compound & system & functional & remark & smallest intermolecular In–C separation [Å] \\
\hline
solid In2(C6H12NO)2(Me)4 (C6H12NO has SMILES CC([O-])=NC(C)(C)C) & molecular crystal, space group P-1, hypothetical packing copied from the Al analogue & rev-vdW-DF2 & - & 4.04 \\
solid In2(C10H22N2O2)(Me)4 (C10H22N2O2 has SMILES CC(C)(C)N([O-])CCN([O-])C(C)(C)C) & molecular crystal, space group C2/c, Z = 2 in the primitive cell, hypothetical structure based on the Ga analogue & rev-vdW-DF2 & the real compound may be bridged, and far less volatile & 3.72 \\
solid In(C13H20N2O2)Cl (C13H20N2O2 has SMILES CC([O-])=CC(C)=NCCCN=C(C)C=C(C)[O-]) & molecular crystal, space group P-1, 4 formula units per primitive cell & rev-vdW-DF2 & - & 3.56 \\